DFT results

At the r²SCAN+D3(BJ) level, bismuth on the zirconium site (BiZr) in O$_{3}$SrZr in Pnma (1 of 8 replaced) (remark: doubtful: the moment doesn't fit the electron count, so bands are partly filled on this k-mesh) shows a net spin moment of the cell of 0.778 μB and a largest spin moment on one atom of 0.136 μB. According to DFT-HSE06, thallium on the mercury site (TlHg) in Cd$_{3}$HgSe$_{4}$ in Pmn2$_{1}$ (1 of 4 replaced) has a calculated widest gap near the Fermi level of 0.738 eV and a calculated gap between filled and empty levels of 0.000 eV. According to DFT-PBEsol, a GeMnPr(100) slab in P4/nmm (slab thickness = 8.0 Å) has a net magnetic moment of 0.99 μB per atom. At the r²SCAN-L level, an O$_{2}$Pa(110) slab in Fm$\bar{3}$m (slab thickness = 7.6 Å) shows a density of states within about 0.2 eV of the Fermi level of 1.267 states/eV per atom. At the DFT-HSE06 level, Au$_{5}$In in P4/mmm shows a density of states within about 0.4 eV of the Fermi level of 0.277 states/eV per atom. At the rev-vdW-DF2 level, Ca$_{2}$CuN$_{2}$ in I4/mmm shows a density of states within about 0.4 eV of the Fermi level of 0.604 states/eV per atom. According to DFT-PBEsol, Pb substituting for Si in Co2FeSi in Fm-3m (1 in 8) has a density of states within about 0.4 eV of the Fermi level of 1.047 states/eV per atom, a spin polarisation near the Fermi level of -62.91 %, a net spin moment of the cell of 41.82 μB and a largest spin moment on one atom of 2.757 μB. At the r²SCAN+SOC level, ScTiCu4Al2 in P4/mmm shows a density of states within about 0.4 eV of the Fermi level of 0.299 states/eV per atom.